monoclinic β-Ga₂O₃ (C2/m) with 1.11% of the O atoms replaced by Se (6.3×10²⁰ cm⁻³), dopants neutral and periodically arranged, site beside 3 Ga, 1 of which tetrahedral, cell fixed at undoped r2SCAN, no SOC / LAK on r2SCAN geometries (remark: not checked against measurements) / theoretical second-lowest gap impurity band, mean position relative to the valence band maximum 0.64 eV / theoretical onset of the second-lowest impurity band in the band gap above the VBM 0.54 eV / theoretical E_top of the second-lowest in-gap impurity band − E_VBM 0.75 eV / fractional occupancy of the second-lowest impurity band within the band gap 100 % / Se weight of the second-lowest in-gap impurity band 35 % / share on Se's neighbours of the second-lowest impurity band in the gap 8 %
MgZnO₂ (Pmc21) with Si replacing 12.5% of the Zn atoms, i.e. 2.6×10²¹ Si atoms per cm³, ordered-alloy crystal, periodically repeated neutral dopant, fixed undoped r2SCAN cell, mirror-only (m) site, no spin–orbit coupling / DFT-r2SCAN (remark: not checked against measurements; the host is distorted throughout the cell) / theoretical second-lowest gap impurity band, mean position relative to the valence band maximum 2.37 eV / theoretical onset of the second-lowest impurity band in the band gap above the VBM 1.75 eV / theoretical E_top of the second-lowest in-gap impurity band − E_VBM 2.56 eV / fractional occupancy of the second-lowest impurity band within the band gap 100 % / Si weight of the second-lowest in-gap impurity band 2 % / share on Si's neighbours of the second-lowest impurity band in the gap 3 %